DFT results

Calculations on ZnBeTe2 (Cm) with r2SCAN and r2SCAN+rVV10 (remark: signs depend on the cell's orientation) yield a r11 (electronic contribution) of -1.88 pm/V, a r42 (electronic contribution) of 1.59 pm/V, a r23 (electronic contribution) of 1.61 pm/V, a r31 (electronic contribution) of 1.15 pm/V, a r53 (electronic contribution) of 1.17 pm/V and a r33 (electronic contribution) of -0.94 pm/V.